Simulation summary

| compound | space group | system | functional | remark | ω_max(Γ) [cm-1] |
|---|---|---|---|---|---|
| K2O | - | two-dimensional (2D) nanosheet | r2SCAN meta-GGA | without LO-TO splitting | 306 |
| Ba3FeSb2O6 | P-3m1 | - | CHGNet 0.3.0 (machine-learned potential) | without LO-TO splitting | 584 |
| trigonal Hf2Ni4ZnGa | P-3m1 | - | PET-OMat-S (machine-learned potential) | without LO-TO splitting | 256 |
| monoclinic ScInAl2O6 | Cm | - | SevenNet-0 (machine-learned potential) | without LO-TO splitting | 752 |
| Mg6S5Se | C2/m | - | GGA-PBEsol | without LO-TO splitting | 359 |
| C5H5N3O | P-1 | at 2 GPa | rVV10 | without LO-TO splitting | 3451 |
| tetragonal TiTa4Cr5 | P4/mmm | - | GGA-PBEsol | without LO-TO splitting | 288 |
| half-Heusler NbIrGe | F-43m | - | GGA-PBEsol | without LO-TO splitting | 222 |
| triclinic C7H10N2O2 | P-1 | under 6 GPa pressure | rVV10 | doubtful: the cell isn't fully relaxed; without LO-TO splitting | 3193 |
| monoclinic C10F4N4S4 | P21/c | fixed C10H4N4S4 cell | rVV10 | without LO-TO splitting | 1551 |
| trigonal BaAl2Sn2O8 | P-3 | - | rigid-ion Morse (force field) | without LO-TO splitting | 886 |
| Al4SbSe3 | I4/mmm | - | MACE-MPA-0 (machine-learned potential) | without LO-TO splitting | 248 |
| rhombohedral Hg2Zn3Te5 | R3m | - | Stillinger-Weber (force field) | without LO-TO splitting | 270 |
| monoclinic ZrTaAg8 | C2/m | - | GGA-PBEsol | without LO-TO splitting | 205 |
| cubic CmPt2 | Fd-3m | under 3 GPa pressure | GGA-PBEsol | without LO-TO splitting | 239 |
| trigonal Ru2AgCu5 | P3m1 | - | PET-OMat-S (machine-learned potential) | without LO-TO splitting | 243 |
| Li2AgAuAs4 | P1 | - | PET-MAD-S 1.6 (machine-learned potential) | without LO-TO splitting | 296 |
| V2WNb2 | R-3m | - | MACE-MPA-0 (machine-learned potential) | without LO-TO splitting | 242 |
| tetragonal AgHg5Cu | I4mm | - | MACE-MPA-0 (machine-learned potential) | without LO-TO splitting | 112 |
| tetragonal GeGa2S4 | I-4m2 | - | PET-OMAD-S (machine-learned potential) | without LO-TO splitting | 346 |
| monoclinic VNi2Ge | P21/m | - | SevenNet-l3i5 (machine-learned potential) | without LO-TO splitting | 279 |
| tetragonal ScMn2Ga4 | I4/mmm | - | HSE06 hybrid DFT | doubtful; without LO-TO splitting | 288 |
| Y6O3N2 | C2/m | - | GGA-PBEsol | without LO-TO splitting | 460 |
| tetragonal RuPd8 | I4/mmm | - | GGA-PBEsol | without LO-TO splitting | 207 |
| TiVCu | Cmmm | - | PET-OMat-S (machine-learned potential) | without LO-TO splitting | 315 |
| hexagonal Ta2RuN3 | P-6 | - | PET-OMat-S (machine-learned potential) | without LO-TO splitting | 716 |
| C4H12P10S8 | P-1 | at 2 GPa | PET-MAD-S 1.6+D3(BJ) (machine-learned potential) | doubtful: it relaxed to a cell whose proportions differ from the given one's by over 8%; without LO-TO splitting | 2690 |
| Zr4PbSiN2 | P2/m | - | HSE06 hybrid DFT | without LO-TO splitting | 560 |
| hexagonal CuCN2 | P63/mmc | - | PET-OMat-S (machine-learned potential) | without LO-TO splitting | 1935 |
| trigonal MgRh2Zn3Si2 | P3m1 | - | PET-OMat-S (machine-learned potential) | without LO-TO splitting | 356 |
| orthorhombic K2In2O2TeS | Pmm2 | - | SevenNet-0 (machine-learned potential) | without LO-TO splitting | 366 |
| Au2Zn3Ga3 | R32 | - | r2SCAN meta-GGA | without LO-TO splitting | 259 |